{"formula": "Na2Zn(CO3)2", "sg": "No. 148", "xc": "Boltzmann equation in r2SCAN", "average κL (r2SCAN, 300 K) [W/(m K)]": 2.63, "κL anisotropy (max/min) at 300 K from the r²SCAN phonon BTE": 1.12, "smallest principal value of the lattice thermal conductivity tensor at 300 K from the Boltzmann transport equation with r²SCAN [W/(m K)]": 2.44, "mean phonon Γ/ω at 300 K (r2SCAN BTE) [%]": 4.6}
{"formula": "LiSiB", "sg": "No. 216", "xc": "Boltzmann equation in r2SCAN", "average κL (r2SCAN, 300 K) [W/(m K)]": 44.47}
{"formula": "dipotassium magnesium dicarbonate", "sg": "No. 166", "xc": "Boltzmann equation in r2SCAN", "average κL (r2SCAN, 300 K) [W/(m K)]": 2.29, "κL anisotropy (max/min) at 300 K from the r²SCAN phonon BTE": 1.96, "smallest principal value of the lattice thermal conductivity tensor at 300 K from the Boltzmann transport equation with r²SCAN [W/(m K)]": 1.40, "mean phonon Γ/ω at 300 K (r2SCAN BTE) [%]": 3.8}
{"formula": "LiGeB", "sg": "F-43m", "case": "temperature: 300", "xc": "Boltzmann equation in r2SCAN", "average κL (r2SCAN, 300 K) [W/(m K)]": 43.58}
{"formula": "O3-NaScO2", "sg": "R-3m", "xc": "Boltzmann equation in r2SCAN", "average κL (r2SCAN, 300 K) [W/(m K)]": 12.6, "κL anisotropy (max/min) at 300 K from the r²SCAN phonon BTE": 2.22, "smallest principal value of the lattice thermal conductivity tensor at 300 K from the Boltzmann transport equation with r²SCAN [W/(m K)]": 6.95, "mean phonon Γ/ω at 300 K (r2SCAN BTE) [%]": 1.7}
{"formula": "half-Heusler lithium zinc antimonide", "case": "temperature: 300", "xc": "Boltzmann equation in r2SCAN", "average κL (r2SCAN, 300 K) [W/(m K)]": 4.56}